r2SCAN+rVV10 predicts that a neutral oxygen interstitial in B$_4$Fe$_3$Mn (space group Pmm2) (calculated in a cell of 32 atoms) has an electronic DOS in a window of about ±0.4 eV centered on the Fermi energy of 0.436 states/eV per atom, a spin polarisation near the Fermi level of -21.71 %, a total magnetic moment per cell of 31.91 Bohr magnetons and a maximum local spin moment of 2.396 Bohr magnetons.

HSE06 gives a (100)-oriented Bi$_2$HgSn$_2$ surface (space group P$\bar{1}$) (film thickness 8.8 Å) a calculated band gap of 0.00 eV.

HSE06 predicts that a (110)-oriented O$_4$PtSn surface (space group I4$_1$md) (film thickness 9.3 Å) has an avg. NN distance r$_{NN}$ of 1.976 Å, a vertical distance between the film's topmost and bottommost nuclei of 8.984 Å and a separation of the closest pair of atoms of 1.943 Å.

LDA gives Rb2CaZn2S4 (space group C2/m) a volume of 23.3 Å³/atom.